We ran r2SCAN meta-GGA on BaPt [P63/mmc] and found that its interband ε2 (3 eV) is 7.1 and its interband ε2 (5 eV) is 8.2.
When tetragonal K<sub>2</sub>ZnSn<sub>2</sub>Se<sub>6</sub> [P4/ncc] is calculated with r2SCAN+rVV10, the hole mass (in the ab plane) is 1.0 m_e and the hole mass (along c) is 1.7 m_e.